Computed values

DFT-PBEsol predicts that Ni6FeMn (space group I4/mmm) has a mean current spin polarization ⟨P⟩ (e-ph scattering only) of 81 %, a highest spin polarisation of the phonon-limited conductivity along any direction of 83 %, an abs(mean current spin polarization), e–ph scattering only of 81 % and an electrical resistivity due to phonon scattering at room temperature along the least resistive direction of 3.61 micro-ohm cm.